| Compound | Symmetry | Method | Result |
|---|---|---|---|
| Sn4GeC3 | P-43m | PET-OMAD-S (machine-learned potential) | VRH shear modulus G 52.42 GPa; aggregate Young's modulus Y (VRH) 133.8 GPa; largest normal-mode wavenumber at the simulation cell's Brillouin-zone center 534.6 cm⁻¹; E_mix (ref. SnC and SnGe, both F-43m) 186.7 meV/atom |
| Ta3NbAs4P4 | Cm | PET-MAD-S 1.6 (machine-learned potential) | VRH shear modulus G 87.63 GPa; aggregate Young's modulus Y (VRH) 215.2 GPa; largest normal-mode wavenumber at the simulation cell's Brillouin-zone center 379.0 cm⁻¹; E_mix (ref. NbAsP and TaAsP, both Cm) 3.533 meV/atom |